{"formula": "FrAu₃Se₂", "sg": "P3̄m1", "case": "substitutional silver impurity at the gold site, 1/18 substitution", "xc": "PET-MAD-S 1.6+D3(BJ) (machine-learned potential)", "remark": "doubtful: it relaxed to a cell whose proportions differ from the given one's by over 8%", "substitution energy [eV]": -0.04}
{"formula": "Cd2Sn2As3Sb", "sg": "C2", "case": "P substituting for As (site 1 of 2), 1 in 12", "xc": "HISS+SOC", "calculated widest gap near the Fermi level [eV]": 0.328, "calculated gap between filled and empty levels [eV]": 0.328}
{"formula": "KLaGeS₄", "sg": "P2₁", "xc": "HSE06", "calculated widest gap near the Fermi level [eV]": 3.550, "calculated gap between filled and empty levels [eV]": 3.550, "measured": "band gap 3.4 eV (monoclinic)"}
{"formula": "ZrSnSe₄", "sg": "Pmn2₁", "case": "atomically thin sheet, 3-layer slab", "xc": "r2SCAN+D3(BJ)", "cleavage energy [J/m2]": 0.33}